r2SCAN molecular dynamics gives a PKA on the As sublattice of AlAs in F-43m (primary knock-on atom with 4 bonds to aluminum, 0 K simulation cell of 144 atoms, launched roughly 3° off [111] and 68° from head-on toward a bonded neighbor, launch line passing 2.1 Å from the aluminum atom 4.2 Å ahead) a maximum kinetic energy of any atom other than the PKA at a recoil energy of 6.91 eV of 2.2 eV, a maximum kinetic energy of any atom other than the PKA at a recoil energy of 8.29 eV of 2.0 eV, a maximum kinetic energy of any atom other than the PKA at a recoil energy of 9.95 eV of 1.9 eV, a maximum kinetic energy of any atom other than the PKA at a recoil energy of 11.9 eV of 2.2 eV, a maximum kinetic energy of any atom other than the PKA at a recoil energy of 13.1 eV of 1.9 eV and a maximum kinetic energy of any atom other than the PKA at a recoil energy of 14.3 eV of 0.9 eV.
r2SCAN molecular dynamics predicts that a PKA on the B sublattice of BN in F-43m (PKA coordinated by 4 N, 184-atom supercell, 0 K, recoil direction [-1 0.15 0.55], 46° from the direction to a bonded neighbor, impact parameter 0.7 Å with the N atom 2.9 Å ahead) has a maximum kinetic energy of any atom other than the PKA at a recoil energy of 11.9 eV of 1.3 eV, a maximum kinetic energy of any atom other than the PKA at a recoil energy of 14.3 eV of 1.2 eV, a maximum kinetic energy of any atom other than the PKA at a recoil energy of 17.2 eV of 1.8 eV, a maximum kinetic energy of any atom other than the PKA at a recoil energy of 20.6 eV of 2.6 eV, a maximum kinetic energy of any atom other than the PKA at a recoil energy of 24.8 eV of 2.8 eV and a maximum kinetic energy of any atom other than the PKA at a recoil energy of 29.7 eV of 5.2 eV.
r2SCAN molecular dynamics gives a recoiling O atom in HfO2 (monoclinic baddeleyite structure, axes a < b < c, β = 99°, bonded to 3 Hf, 192-atom cell at 0 K, kicked along [1 -0.98 0.34], 17° from pointing at a bonded neighbour, on a line that passes 0.6 Å from the Hf atom 2.0 Å ahead) a maximum kinetic energy of any atom other than the PKA at a recoil energy of 35.7 eV of 6.3 eV.